At the N12 level, LiTaPtZn (space group F-43m) shows a bulk modulus K of 168 GPa.
According to DFT (r2SCAN), orthorhombic Nb3CAs (space group No. 63) has a bulk modulus K of 205 GPa.
According to PET-OMat-S (machine-learned potential), trigonal Sr3As2 (space group No. 164) (remark: doubtful: it relaxed to a cell whose proportions differ from the given one's by over 8%) has a bulk modulus K of 27 GPa.
According to SevenNet-0+D3(BJ) (machine-learned potential), KTaO3 (space group Pm-3m) (started as P4mm) has a bulk modulus K of 191 GPa. As measured, it has a bulk modulus of 235 GPa (cubic perovskite, adiabatic).
At the SevenNet-l3i5+D3(BJ) (machine-learned potential) level, cubic C4H12Br4FeN (space group No. 216) shows a bulk modulus K of 8 GPa.
At the DFT-PBEsol level, orthorhombic Ti3MoIn2 (space group No. 65) shows a bulk modulus K of 130 GPa.
According to DFT-PBEsol, Cu2ZnIn2Se5 (space group Cm) has a bulk modulus K of 63 GPa.
According to PET-OMat-S (machine-learned potential), rhombohedral RbGeCl3 (space group No. 148) has a bulk modulus K of 4 GPa.
At the DFT-PBEsol level, half-Heusler TiNiPb (space group No. 216) shows a bulk modulus K of 126 GPa.
At the SevenNet-l3i5 (machine-learned potential) level, trigonal Cr2SbTe6 (space group No. 162) (remark: doubtful: it relaxed to a cell whose proportions differ from the given one's by over 8%) shows a bulk modulus K of 16 GPa.
At the MACE-MPA-0 (machine-learned potential) level, tetragonal CsNaZn2P2 (space group No. 99) shows a bulk modulus K of 29 GPa.
According to PET-OMat-S (machine-learned potential), La2DyAg (space group I4/mmm) has a bulk modulus K of 35 GPa.